First-principles data

PBEsol run on Ru2Rh (C2/c) finished: computed band-gap energy = 0.00 eV
r2SCAN run on Ga2AlP2Sb (P3m1), pressure: 1.5 GPa finished: length of lattice vector a = 3.992 angstrom, lattice parameter c = 9.802 angstrom, crystal density = 4.297 g/cm³, mean nearest-neighbour (NN) spacing = 2.392 angstrom, smallest first-neighbour distance of gallium = 2.345 angstrom, first-shell Ga bond distance (max.) = 2.624 angstrom
PET-OMat-S (machine-learned potential) run on D022 TaAl3, biaxially strained by -0.5% in the (100) plane finished: total energy per atom referenced to zero strain = 0.566 meV/atom, mean in-plane stress σ∥ (positive = tensile) = -1.162 GPa
r2SCAN run on CuSi2P3 (Imm2), pressure: 6 GPa finished: softest optical mode frequency at q = 0 (negative if unstable) = 90.14 cm-1, lattice thermal conductivity (κxx + κyy + κzz)/3 at 300 K = 35.17 W m⁻¹ K⁻¹, directionally averaged lattice thermal conductivity at 300 K without isotope scattering = 35.80 W m⁻¹ K⁻¹
PBEsol+DMFT run on vanadium lead oxide VPbO2 (R-3m) finished: max. long-lived d moment (PM state) = 1.956 μB, maximum equal-time d-shell moment = 2.164 μB
PBEsol run on mercury nitride HgN2 (C2/m) finished: length of lattice vector a = 3.387 angstrom, b-axis length = 5.699 angstrom, crystal density = 5.260 g/cm³, mean nearest-neighbour (NN) spacing = 1.847 angstrom, conventional-cell β = 93.46 °
r²SCAN+rVV10 run on Cs2ZrBr5I (I4mm), biaxially strained by -1.6% in the (100) plane finished: computed minimum direct band gap = 2.607 eV
Stillinger-Weber (force field) run on ordered Hg0.5Cd0.5Se (Cm) (remark: without LO-TO splitting) finished: maximum zone-center phonon frequency (no LO-TO splitting) = 247 cm-1
HSE06 run on ScCuSTe (C2/m) finished: ω_max(Γ) of the simulation cell = 313.1 cm-1
r2SCAN run on LiAlSi (F-43m) finished: computed band-gap energy = 0.31 eV
LDA run on ordered In0.8Ga0.2P0.2As0.8 (Imm2) finished: volume per atom = 25.9 Å³/atom
r2SCAN run on In5NP4 (R3m), +1.5% uniaxial strain along [0001] finished: computed band-gap energy = 0.00 eV